DFT results

CoZn5 (Cmmm) / r2SCAN / plasma energy ħω_p: 5.04 eV / root-mean-square Fermi velocity: 6.91 ×10⁵ m/s / ρλ: 14.3 ×10⁻¹⁶ Ω m² / lowest Drude plasma frequency: 3.50 eV / maximum Drude plasma frequency: 6.20 eV / product of bulk resistivity and mean free path (ρ0λ) along the optimal axis: 9.90 ×10⁻¹⁶ Ω m²
HfTeS4 (C2/m) / r2SCAN+rVV10 / elastic constant C46: -14.9 GPa
Na3Tl3NiBr8 (R-3m) / r2SCAN+U+rVV10 / in-plane (ab) electron effective mass: 5.2 m₀ / effective mass of electrons along the crystallographic c axis: 4.9 m₀
Li2PbRuF8 (C2/m) / r2SCAN / modulus of the Ru atomic spin moment with SO coupling: 1.12 μ_B
SrHfS3 (R3c) / r2SCAN / formation energy from the elements: -2.0 eV/atom
Bi2CrO6 (P42/mnm) / r2SCAN / electronic density of states at the Fermi level N(EF): 0.11 per eV per atom
Fr2LiLuI6 (Fm-3m) / r2SCAN / electronic band gap at the r2SCAN level without SOC: 3.70 eV
PtAuZn2 (Cmmm) / r2SCAN / 5d-projected local density of states at the Fermi level per eV per platinum atom: 0.26 / 5d-projected local density of states at the Fermi level per eV per gold atom: 0.065 / 3d-projected local density of states at the Fermi level per eV per zinc atom: 0.005
Mg3CrPt12 (P4/mmm) / r2SCAN / magnetic moment per atom: 0.0 μB/atom
LaCuSbO (P4/nmm) / r2SCAN / plasma energy ħω_p: 3.46 eV / root-mean-square Fermi velocity: 5.45 ×10⁵ m/s / ρλ: 24.0 ×10⁻¹⁶ Ω m² / lowest Drude plasma frequency: 1.34 eV / maximum Drude plasma frequency: 4.13 eV / product of bulk resistivity and mean free path (ρ0λ) along the optimal axis: 17.6 ×10⁻¹⁶ Ω m²
HfAu3 (Pmmn) / r2SCAN / shortest Au–Au distance: 2.85 Å / nearest-neighbour Hf–Au distance: 2.87 Å
V3Ni5 (Cmmm) / r2SCAN / average QTAIM charge of V: 0.91 e / average QTAIM charge of Ni: -0.54 e
Cu2HgCl4 (P-42m) / r2SCAN shifted to the HSE06 gap / computed optical absorption onset relative to Eg: 0.00 eV / optical absorption edge at 10 μm⁻¹ (direct transitions only): 2.20 eV / α_direct at λ = 589 nm: 8.7 per μm / theoretical maximum power conversion efficiency of a 0.5 μm thick solar cell from direct absorption: 31.9 %
Ti2TeSe3 (Pm) / r2SCAN+rVV10 / reflectivity for light of wavelength 450 nm: 32 % / reflectivity for light of wavelength 550 nm: 31 % / reflectivity for light of wavelength 633 nm: 42 % / reflectivity for light of wavelength 650 nm: 44 %
Sr3CaV4O12 (P2/m) / HSE06 / computed band gap: 1.5 eV
Ba3GaO4F (I4/mcm) / r2SCAN+SOC / electronic band gap at the r2SCAN+SOC level: 4.77 eV
CsNdHgTe3 (Cmcm) / r2SCAN+rVV10 / n-type DOS effective mass: 0.30 m₀ / effective density of states for electrons at room temperature: 4.1e+18 per cm³ / ΔE to next CB: 0.44 eV / hole effective mass mp*: 0.45 m₀ / mdh*: 0.67 m₀ / Nv at room temperature: 1.4e+19 per cm³
HfCr2Al4 (I4/mmm) / r2SCAN / mean Bader atomic volume of hafnium: 17.0 Å³ / mean Bader atomic volume of chromium: 14.9 Å³ / mean Bader atomic volume of aluminum: 15.7 Å³
Sr2In3Ge (Cm) / r2SCAN / G: 20.7 GPa / elastic modulus: 53.0 GPa / Poisson's ratio ν: 0.28 / mass per unit volume: 5.74 g/cm³ / hydrostatic bulk modulus: 40.0 GPa / elastic anisotropy index Aᵁ: 1.1
Ta5NbPt2 (P-4m2) / r2SCAN / wavelength of the reflectance dip: 570 nm / reflectivity at the dip wavelength: 61 %
Cs2LiCoO4 (Fddd) / r2SCAN+U / formation energy from the elements: -1.4 eV/atom
La2Cu3Ga2 (C2/m) / r2SCAN / number of electrons in occupied 5d states per La atom: 2.1 / band center ε_5d − EF of occupied La states: -2.00 eV / number of electrons in occupied 4f states per La atom: 0.2 / band center ε_4f − EF of occupied La states: -1.49 eV / number of electrons in occupied 3d states per Cu atom: 9.7 / band center ε_3d − EF of occupied Cu states: -3.16 eV
Li5CrBr8 (Cmmm) / r2SCAN+U shifted to the HSE06 gap / static index of refraction (electronic only): 1.90 / high-frequency relative permittivity: 3.59 / optical constant n at 589 nm: 1.96 / optical anisotropy Δn in the long-wavelength limit: 0.012 / birefringence at a wavelength of 589 nm: 0.015 / νd: 16
Zr3Rh2CuAl3 (P-62m) / r2SCAN / elastic constant C11: 238 GPa / elastic constant C12: 88.0 GPa / elastic constant C13: 130 GPa / elastic constant C33: 184 GPa / elastic constant C44: 94.1 GPa
TaCoIrAl (F-43m) / r2SCAN / nearest-neighbour Co–Al distance: 2.65 Å / nearest-neighbour Ta–Co distance: 2.65 Å / nearest-neighbour Ta–Ir distance: 2.65 Å
Co4B2S6O25 (P-1) / r2SCAN+U / computed band gap: 3.6 eV
Cs4SrCa3Br12 (Im-3m) / r2SCAN+SOC / valence-band split-off energy: 0.26 eV / SOC-induced valence-band spin splitting: 0.00 meV / linear spin-splitting coefficient for holes: 0.00 eV Å / spin splitting ΔCB: 0.00 meV / linear spin-splitting coefficient of the conduction band: 0.00 eV Å
Ca2NiPtO6 (P2_1/c) / r2SCAN+U / ρλ figure of merit along the worst transport axis: 63.4 ×10⁻¹⁶ Ω m² / degree of spin polarization of the current: 100 %
CaZn10Ga2 (Fmmm) / r2SCAN / real part of the dielectric constant at a wavelength of 633 nm: -27 / imaginary part of the dielectric function at 633 nm: 36
Na2InPuF8 (Pmmm) / r2SCAN / effective mass of electrons: 10.00 m₀
Sc2Pd3Al (P-3m1) / r2SCAN / nearest-neighbour Pd–Al distance: 2.70 Å / nearest-neighbour Sc–Pd distance: 2.72 Å
Sr2InAl3 (Cm) / r2SCAN / reflectivity for light of wavelength 450 nm: 60 % / reflectivity for light of wavelength 550 nm: 62 % / reflectivity for light of wavelength 633 nm: 57 % / reflectivity for light of wavelength 650 nm: 56 %